Calculated properties

Compound & System & Functional & Shortest distance from the molecule's Hf to the surface's W [Å] & Height of the precursor's Hf above the undisturbed layer's top heavy atom [Å] & Net Bader charge of the adsorbed molecule [e] \\
\hline
W (110), bare & tetrakis(dimethylamido)hafnium adsorbed on a full inhibitor layer of 2,2,6,6-tetramethyl-3,5-heptanedione (enol) (bound by Hthd → C11H19O2* + ½ H2; 1.3 per nm²), less one molecule per cell,, 1.48 nm² surface unit cell & r²SCAN+rVV10 & 2.93 & -1.8 & -0.35 \\